Calculated properties

B2GP-PLYP-D3(BJ)//ωB97X-D3(BJ) gives the gas-phase dissociative electron attachment e⁻ + Ga(allyl)Me → Ga(allyl) + CH3⁻ (remark: not checked against measurements) a reaction threshold energy from thermochemistry at 0 K of 1.19 eV.
ωB97M-V//ωB97X-D3(BJ) gives the gas-phase dissociative electron attachment e⁻ + c-Si5H10 → H9Si5⁻ (SMILES [SiH]1[SiH2][SiH2][SiH2][SiH2]1) + H (parent molecule: cyclopentasilane) (remark: not checked against measurements) a reaction threshold energy from thermochemistry at 0 K of 1.20 eV.